{"compound": "amorphous gallium zinc oxide with an atomic Ga:Zn ratio of 2:1", "system": "O atom (bonded to 1 Ga and 2 Zn; 3.81 Å from the defect) at an O vacancy (charge 0; the missing O was bonded to 2 Ga and 2 Zn; nearest metals Ga at 1.6 Å, Ga at 1.8 Å, Zn at 2.5 Å, Zn at 2.6 Å and Zn at 2.8 Å)", "method": "LAK on r2SCAN geometries", "remark": "such values missed their lab check; a learned potential made the glass", "¹⁷O quadrupole coupling C_Q (eQV_zz/h) [MHz]": 5.12}
{"compound": "baddeleyite (zirconium(IV) oxide)", "system": "Ga–C defect pair (GaZr–CO), charge +2, spin 1/2, on the O site with 3 Zr at a mean 2.09 Å, about C1 symmetry, nucleus: O with 1 C at 1.34 Å and 2 Zr at 2.18 to 2.22 Å, 1.34 Å from the atom with the most spin", "method": "DD-PBE0 on HSE06 geometries", "isotropic hyperfine interaction with the oxygen-17 nucleus [MHz]": -6.34, "anisotropic ¹⁷O hyperfine coupling constant b (A∥ = a + 2b) [MHz]": -14.1, "quadrupolar coupling constant χ of oxygen-17 [MHz]": -6.91, "integrated spin magnetization in the atom's Voronoi volume [electrons]": 0.086}
{"compound": "oxidation of the Ge–Ge bond in the germanium cluster model Ge(OH)F2–GeH3 by HO2⁻ in aqueous solution", "system": "1 M etchant, +3 explicit H2O, multi-step oxidation", "method": "ωB97M-V/SMD//B3LYP-D4", "remark": "this method missed its lab check", "ΔE_el(separated reactants → reactant complex) [kJ/mol]": -66.3, "electronic energy of the first transition state relative to the separated reactants (Ge-O forms and Ge-Ge breaks) [kJ/mol]": -23.9, "electronic energy of the intermediate relative to the separated reactants (with the bond broken and nothing in its place) [kJ/mol]": -105.1, "electronic energy of the post-reaction complex with respect to the separated reactants [kJ/mol]": -499.9}
{"compound": "amorphous SiO2 with 4.1 F per nm²", "system": "etch step (*O)3SiF + FNO(g) → (*O)2SiF2 + *ONO (FNO breaking the Si-O back bond), at the Si that starts bonded to F at 1.56, O at 1.61, O at 1.62 and O at 1.64 Å, whose 1.64 Å bond breaks, 1.45 nm² cell", "method": "r2SCAN+rVV10", "remark": "one patch of a glass that a learned potential made; one site of one small amorphous model; the surface is metastable, as it has a lower form", "Si-F distance at the transition state (a bond that the reaction forms) [Å]": 1.64, "O-N distance at the transition state (a bond that the reaction forms) [Å]": 1.90, "scissile F–N bond length in the transition structure [Å]": 2.26, "scissile Si–O bond length in the transition structure [Å]": 1.98}
{"compound": "wurtzite ZnO", "space_group": "P63mc", "system": "Na on Zn's site next to interstitial Li, in its lowest form at each charge", "method": "HSE06 hybrid DFT", "remark": "not checked against measurements", "minimum principal component of the elastic dipole tensor for q = 0 (positive = expansive) [eV]": 8.1, "intermediate principal elastic dipole component, charge 0 (sign convention: positive = expansive) [eV]": 8.1, "largest eigenvalue of the defect force-dipole tensor at charge 0 (positive when the defect expands the lattice) [eV]": 8.6}
{"compound": "4H-SiC(000-1) (top C atoms each bonded to one H) after replacing 12.2 H/nm² with Br", "system": "A = 0.98 nm² per surface cell", "method": "r2SCAN+rVV10", "remark": "a rebuilt layer, which a real surface needn't reach; from a provisional projection; on the hexagonally stacked one of this polytype's two terraces", "mean ICOHP in the starting surface of the silicon–carbon back bonds that remain intact, surface Si subsequently bonded to 1 added Br [eV]": -7.27, "avg. ICOHP (Si–C back bonds, intact), after modification, surface Si bound to 1 added Br [eV]": -6.97}
{"compound": "clean (111) surface of iridium", "system": "band of the antisymmetric C-H stretch of CH3 bonded to Si (6 modes per cell) at the reacting site after the step SiHMe3 → SiMe3* + H*, A_cell = 1.0 nm²", "method": "r2SCAN+rVV10", "remark": "such values missed their lab check in r2SCAN+rVV10; the product may have lower forms", "lower end of the band's harmonic frequency range [cm^-1]": 3056, "position of the band's highest-lying mode in the harmonic approximation [cm^-1]": 3072}
{"compound": "rutile (titanium(IV) oxide)", "system": "substitutional vanadium impurity at the Ti site, net charge 0, spin state S = 1/2, defect symmetry ~C2v", "method": "HSE06 hybrid DFT", "remark": "its structure isn't quite that of the measured centre", "total spin population on the O atoms [electrons]": -0.02, "total spin population on the Ti atoms [electrons]": 0.04, "total spin population on the V atoms [electrons]": 0.98}
{"compound": "ZrO2, tetragonal, S.G. P42/nmc, N on 3.12% of anion sites, compensating O vacancies on 1.56% of O sites", "system": "lattice-matched to the (111) plane of the polar phase at -2% biaxial strain, in its own lowest-energy orientation, Zr32O61N2 supercell", "method": "DFT-LDA", "remark": "the same calculation in r2SCAN+rVV10 missed its lab check", "energy referenced to the polar Pca21 film [meV per formula unit]": -25.8}
{"compound": "*(CH3)3CNH2 → *(CH3)3CNH + *H on CH2CHCHCH2*-precovered Mo(110), 1.8 CH2CHCHCH2* nm⁻²", "system": "lateral cell area: 1.12 nm²", "method": "rev-vdW-DF2", "remark": "this method missed its lab check on clean surfaces' barriers; the layer has a lower arrangement that the search missed", "energy barrier for the surface reaction from the adsorbed initial state [eV]": 0.66, "TS energy shift, covered minus clean surface, gas-referenced [eV]": 0.18}
{"compound": "F/AlN(0001) at θ = 0.75 F per surface Al", "system": "C atom (bonded to 3 H and N; C-N 1.45 Å; one of 6 alike) of intact adsorbed Hf(NMe2)4, surface coverage 1.00 nm⁻²", "method": "PBEsol ΔSCF on r2SCAN+rVV10 geometries", "remark": "not checked against measurements; the slab has an unscreened polarization field; partly dissociated, with a bond stretched by over 18%; a bond of the surface opens", "C 1s core-level shift (CLS) vs. C bonded to 3 H and N in gas-phase TDMAH, averaged over 8 such atoms [eV]": 0.40}
{"compound": "Rh(acac)3(ads) → Rh(CH3C(O)CHC(CH2)O)(acac)2(ads) + H(ads) on NH-precovered Rh(211) (5.6 NH/nm²)", "system": "1.78 nm² cell, acac: acetylacetonate", "method": "r2SCAN+rVV10//rev-vdW-DF2", "remark": "the same calculation in rev-vdW-DF2 missed its lab check on clean surfaces' barriers; any barrier to entering the layer is left out; the slab's lower magnetic state isn't used", "transition-state energy relative to the gas-phase reactant [eV]": -1.10}